Computed values

cubic Si<sub>4</sub>GeC<sub>3</sub> [P-43m, #215] by DFT-HSE06 => density of states within about 0.4 eV of the Fermi level 0.099 states/eV per atom
orthorhombic Co<sub>3</sub>NiCu<sub>2</sub>In<sub>2</sub> intermetallic [Fmmm, #69] by DFT-PBEsol => density of states within about 0.4 eV of the Fermi level 1.101 states/eV per atom, spin polarisation near the Fermi level -63.36 %, shear modulus (Hill average) 61.78 GPa, Young's modulus (Hill average) 164.5 GPa, highest zone-centre vibration of the computed cell 271.1 cm⁻¹, largest spin moment on one atom 1.257 μB